First-principles data

* PbCd2S3 in Cc, Cc order: PBEsol directional harmonic mean hole mass ⟨1/m_h*⟩⁻¹ 1.007 m0, energy relative to the Imm2 ordering -5.453 meV/atom
* ordered Cd0.2Mg0.8O in I-4m2, tetragonal, -2.4% equibiaxial strain in (001), other strain components zero: LDA (remark: doubtful) directional harmonic mean hole mass ⟨1/m_h*⟩⁻¹ 1.371 m0
* GeSi3 in P2/m: PBEsol directional harmonic mean hole mass ⟨1/m_h*⟩⁻¹ 0.190 m0
* GeSi2N4 in Cc, -2.25% biaxial strain in the (001) plane, other dimensions held: PBEsol (remark: doubtful) directional harmonic mean hole mass ⟨1/m_h*⟩⁻¹ 1.276 m0
* GeC3O8 in C2, +4.5% biaxial strain in the (001) plane: optB88-vdW directional harmonic mean hole mass ⟨1/m_h*⟩⁻¹ 2.042 m0
* tin disulfide (SnS2), 2D sheet, ε_biax = +4% in plane: TPSS directional harmonic mean hole mass ⟨1/m_h*⟩⁻¹ 1.976 m0, energy relative to the unstrained structure 28.70 meV/atom, mean in-plane 2D stress (positive = tensile) 2.873 N/m
* ordered Sr0.5Ba0.5F2 in P4/mmm, tetragonal: PBE (remark: doubtful) directional harmonic mean hole mass ⟨1/m_h*⟩⁻¹ 3.247 m0
* ordered Sn0.25Si0.75O2 in P1, triclinic: r2SCAN (remark: doubtful) directional harmonic mean hole mass ⟨1/m_h*⟩⁻¹ 3.412 m0
* MgCdCu4Si2Se8 in Pm, monoclinic: PBE directional harmonic mean hole mass ⟨1/m_h*⟩⁻¹ 0.357 m0
* SnSO5 in Pnma: PBE (remark: doubtful) directional harmonic mean hole mass ⟨1/m_h*⟩⁻¹ 1.286 m0
* Mo4S5Se3 in Cm, -1.2% biaxial strain in the (100) plane: PBE+D3(BJ) directional harmonic mean hole mass ⟨1/m_h*⟩⁻¹ 0.856 m0, energy relative to the unstrained structure 4.557 meV/atom, average in-plane normal stress (+ tensile, − compressive) -3.231 GPa
* cubic cadmium sulphide in F-43m, cubic: r2SCAN directional harmonic mean hole mass ⟨1/m_h*⟩⁻¹ 0.350 m0, shear modulus (VRH average) 16.99 GPa, Young's modulus (Voigt–Reuss–Hill average) 46.65 GPa, elastic constant C11 73.37 GPa, elastic constant C12 55.19 GPa; vs experiment: CdS (P63mc): shear modulus = 15 GPa, Young's modulus = 45 GPa; CdS (wurtzite, zincblende): hole mass = 0.8 m_e (300 K)
* Ge4SnSiN8 in R3m, +1% biaxial strain in the (0001) plane: PW91 directional harmonic mean hole mass ⟨1/m_h*⟩⁻¹ 0.750 m0
* MoSeTe in P-6m2, hexagonal: GLLB-SC directional harmonic mean hole mass ⟨1/m_h*⟩⁻¹ 0.895 m0
* Ca4HfN4 in P-1, triclinic, biaxially strained by -2% in the (100) plane: PBEsol (remark: doubtful) directional harmonic mean hole mass ⟨1/m_h*⟩⁻¹ 1.917 m0
* In2GaAlO6 in Cm, +1.12% shear strain between [100] and [010]: optB88-vdW (remark: doubtful: the differences between the cells may be largely numerical noise or rounding) directional harmonic mean hole mass ⟨1/m_h*⟩⁻¹ 7.725 m0